Task: estimate the DFT-LDA result for the (100) facet of TiCdNa2O4 (I-4, tetragonal) (12.7 Å thick film).
Answer: theoretical minimum direct band gap 2.248 eV